Q: What does PET-OMat-S (machine-learned potential) give for Bi1 P3 Y4 [Pm-3m, cubic]?
A: The shear modulus (Hill average) is 46.76 GPa, the Young's modulus (Hill average) is 115.0 GPa, the elastic constant C11 is 169.2 GPa, the elastic constant C12 is 21.50 GPa, the elastic constant C44 is 34.13 GPa and the highest zone-centre vibration of the computed cell is 224.4 cm⁻¹.

Task: estimate the hybrid DFT (HSE06) result for Ge4 Ni4 Ti3 Zr1 [P-43m, cubic].
Answer: shear modulus (Hill average) 93.07 GPa, Young's modulus (Hill average) 233.9 GPa, energy of mixing from TiNiGe and ZrNiGe in the F-43m structure 17.66 meV/atom, Poisson's ratio (Hill average) 0.256, longitudinal speed of sound in a polycrystal 6.404 km/s and transverse speed of sound in a polycrystal 3.666 km/s

Q: What does vdW-DF-cx give for Al1 In1 N2 [Cmmm, orthorhombic]?
A: The shear modulus (Hill average) is 59.95 GPa, the Young's modulus (Hill average) is 157.8 GPa, the Poisson's ratio (Hill average) is 0.316, the Vickers hardness (empirical estimate) is 9.052 GPa, the longitudinal speed of sound in a polycrystal is 6.574 km/s and the transverse speed of sound in a polycrystal is 3.410 km/s.

Task: estimate the EAM (force field) result for Ag5 Cu4 [R3, rhombohedral].
Answer: shear modulus (Hill average) 33.66 GPa, Young's modulus (Hill average) 92.03 GPa, elastic constant C11 172.2 GPa, elastic constant C12 90.92 GPa, elastic constant C13 81.00 GPa and elastic constant C33 188.4 GPa

Q: What does hybrid DFT (HSE06) give for Cl5 Cs2 Ni1 [I4mm, tetragonal]?
A: The shear modulus (Hill average) is 4.94 GPa, the Young's modulus (Hill average) is 12.65 GPa, the elastic constant C11 is 14.94 GPa, the elastic constant C12 is 5.79 GPa, the elastic constant C13 is 7.39 GPa and the elastic constant C33 is 15.74 GPa.

Q: What does MACE-MPA-0 (machine-learned potential) give for S3 Se1 Te3 Zn7 [Cm, monoclinic]?
A: The shear modulus (Hill average) is 22.95 GPa, the Young's modulus (Hill average) is 59.68 GPa, the highest zone-centre vibration of the computed cell is 287.3 cm⁻¹, the energy of mixing from Zn7S3Te4 and Zn7S3Se4 in the Imm2 structure is 4.322 meV/atom, the Poisson's ratio (Hill average) is 0.300 and the longitudinal speed of sound in a polycrystal is 4.049 km/s.

Task: estimate the PET-MAD-S 1.6 (machine-learned potential) result for KLiHgF6 [P312].
Answer: shear modulus (Hill average) 11.31 GPa, Young's modulus (Hill average) 30.10 GPa, elastic constant C11 48.93 GPa, elastic constant C12 27.11 GPa, elastic constant C13 19.20 GPa and elastic constant C33 40.93 GPa

Q: What does PET-MAD-S 1.6 (machine-learned potential) give for Ga2 N1 Ti3 [P4132, cubic]?
A: The shear modulus (Hill average) is 89.31 GPa, the Young's modulus (Hill average) is 217.4 GPa, the elastic constant C11 is 248.6 GPa, the elastic constant C12 is 68.01 GPa, the elastic constant C44 is 88.67 GPa and the Poisson's ratio (Hill average) is 0.217.

Q: What does PET-OMAD-S (machine-learned potential) give for Si6 Ta1 V2 [C222, orthorhombic]?
A: The shear modulus (Hill average) is 131.2 GPa, the Young's modulus (Hill average) is 315.5 GPa, the Poisson's ratio (Hill average) is 0.203, the longitudinal speed of sound in a polycrystal is 7.447 km/s, the transverse speed of sound in a polycrystal is 4.548 km/s and the elastic Debye temperature is 633.8 K.

Q: What does SevenNet-0+D3(BJ) (machine-learned potential) give for Sc2Se3 [R-3m]?
A: The shear modulus (Hill average) is 17.38 GPa, the Young's modulus (Hill average) is 45.19 GPa, the elastic constant C11 is 79.12 GPa, the elastic constant C12 is 24.11 GPa, the elastic constant C13 is 17.77 GPa and the elastic constant C33 is 64.12 GPa.

Q: What does hybrid DFT (HSE06) give for Al4 Se2 Si1 Sn1 [I-4, tetragonal]?
A: The shear modulus (Hill average) is 31.47 GPa, the Young's modulus (Hill average) is 80.01 GPa, the energy of mixing from Al2SiSe and Al2SnSe in the I-42d structure is 12.08 meV/atom, the Poisson's ratio (Hill average) is 0.271, the longitudinal speed of sound in a polycrystal is 5.412 km/s and the transverse speed of sound in a polycrystal is 3.033 km/s.

Task: estimate the EAM (force field) result for Al4 Co1 Cu5 [C2/m, monoclinic].
Answer: shear modulus (Hill average) 16.04 GPa, Young's modulus (Hill average) 45.47 GPa, Poisson's ratio (Hill average) 0.417, longitudinal speed of sound in a polycrystal 4.540 km/s, transverse speed of sound in a polycrystal 1.711 km/s and elastic Debye temperature 236.1 K

Q: What does PET-MAD-S 1.6 (machine-learned potential) give for As5 Sc6 Se1 [C2/m, monoclinic]?
A: The shear modulus (Hill average) is 59.43 GPa, the Young's modulus (Hill average) is 144.6 GPa, the Poisson's ratio (Hill average) is 0.217, the longitudinal speed of sound in a polycrystal is 5.809 km/s, the transverse speed of sound in a polycrystal is 3.493 km/s and the elastic Debye temperature is 419.9 K.

Task: estimate the PET-OMAD-S (machine-learned potential) result for Ga1 Hf1 Ru2 Sc2 [I4/mmm, tetragonal].
Answer: shear modulus (Hill average) 67.99 GPa, Young's modulus (Hill average) 173.9 GPa, highest zone-centre vibration of the computed cell 310.4 cm⁻¹, energy of mixing from Sc3Ru2Ga and Hf3Ru2Ga in the P4/mmm structure -21.16 meV/atom, Poisson's ratio (Hill average) 0.279 and longitudinal speed of sound in a polycrystal 4.992 km/s

Q: What does DFT (r2SCAN) give for Ba1 Ge2 Rh3 [P6/mmm, hexagonal]?
A: The shear modulus (Hill average) is 72.39 GPa, the Young's modulus (Hill average) is 184.4 GPa, the elastic constant C11 is 214.7 GPa, the elastic constant C12 is 65.84 GPa, the elastic constant C13 is 104.0 GPa and the elastic constant C33 is 266.5 GPa.

Task: estimate the SevenNet-l3i5 (machine-learned potential) result for Co3 Ni1 [R-3m, rhombohedral].
Answer: shear modulus (Hill average) 84.50 GPa, Young's modulus (Hill average) 216.8 GPa, elastic constant C11 335.3 GPa, elastic constant C12 125.0 GPa, elastic constant C13 67.37 GPa and elastic constant C33 312.4 GPa